LiPt7 (Fm-3m), Ag substituting for Pt (next to 2 Li and 10 Pt), 1 in 28
functional: DFT-r2SCAN
remark: doubtful: the cell isn't fully relaxed
electronic density of states near the Fermi level (within about 0.4 eV): 0.941 states/eV per atom

Sn3SbAs2 (Immm)
functional: PBEsol+D3
electronic density of states near the Fermi level (within about 0.4 eV): 0.452 states/eV per atom

Li2CaAg3 (P-3m1)
functional: DFT (LDA)
electronic density of states near the Fermi level (within about 0.4 eV): 0.375 states/eV per atom
maximum phonon frequency at Γ (simulation cell): 392.1 cm^-1

TiNbSi4 (P21/m)
functional: DFT-PBE
electronic density of states near the Fermi level (within about 0.4 eV): 0.394 states/eV per atom

CuAu7 (Fm-3m), nickel on the gold site (NiAu) (next to 12 Au), 14.3% Ni substitution
functional: DFT-r2SCAN
electronic density of states near the Fermi level (within about 0.4 eV): 0.441 states/eV per atom

TiPdCdZn (Pmm2)
functional: DFT-PBE
electronic density of states near the Fermi level (within about 0.4 eV): 0.756 states/eV per atom

HfTiCSi (Pmn21)
functional: MS2
electronic density of states near the Fermi level (within about 0.4 eV): 0.359 states/eV per atom

WTaS4 (P-6m2), neutral tungsten vacancy (VW), simulation box of 24 atoms
functional: PBE+D3(BJ)
electronic density of states near the Fermi level (within about 0.4 eV): 0.633 states/eV per atom

NbW2Si6 (C222), neutral tungsten-on-niobium antisite (WNb), simulation box of 36 atoms
functional: DFT-PBEsol
electronic density of states near the Fermi level (within about 0.4 eV): 0.213 states/eV per atom

NbMoN2 (P-6m2), manganese on the molybdenum site (MnMo), substitution level 1/9
functional: DFT-r2SCAN
electronic density of states near the Fermi level (within about 0.4 eV): 0.365 states/eV per atom
spin polarisation in the vicinity of the Fermi level: -1.10 %
cell spin magnetic moment: 4.175 μ_B
highest spin moment of any atom: 3.898 μ_B

Nb3CP2 (R32), neutral oxygen interstitial (O_i), simulation box of 24 atoms
functional: DFT-r2SCAN
electronic density of states near the Fermi level (within about 0.4 eV): 0.440 states/eV per atom

W3Ru3AlSi2 (P-62m)
functional: DFT-PBEsol
electronic density of states near the Fermi level (within about 0.4 eV): 0.824 states/eV per atom

fcc platinum
functional: DFT-PBEsol
electronic density of states near the Fermi level (within about 0.4 eV): 1.506 states/eV per atom
isotropically averaged Drude plasma energy: 8.806 eV
ρ0λ averaged over transport directions: 3.491 10⁻¹⁶ Ω m²
observed: plasma energy = 6.6 eV (300 K, infrared Drude fit)

Ti3MoCN3 (Amm2), tungsten on the molybdenum site (WMo), substitution level 1/4
functional: DFT-r2SCAN
electronic density of states near the Fermi level (within about 0.4 eV): 0.335 states/eV per atom

GeSiCSn (Pm), neutral silicon vacancy (VSi) (next to 4 Ge), simulation box of 24 atoms
functional: r2SCAN+SOC
electronic density of states near the Fermi level (within about 0.4 eV): 0.124 states/eV per atom

InGa2AsSb2 (P3m1), tin on the antimony site (SnSb) (next to 1 Ga and 3 In), substitution level 1/8
functional: rSCAN
electronic density of states near the Fermi level (within about 0.4 eV): 0.105 states/eV per atom